Simulation summary

AlCl₃I* → AlCl₂I* + Cl* step on the (101) face of Al/Cu-terminated θ-CuAl₂ by rev-vdW-DF2 => Al-Cl distance in the transition state (breaking bond) 2.83 Å, magnitude of the transition state's imaginary frequency (rigid slab) 57 cm-1, net Bader charge on the adsorbate in the transition state -1.14 e, zero-point correction to the forward barrier 0.00 eV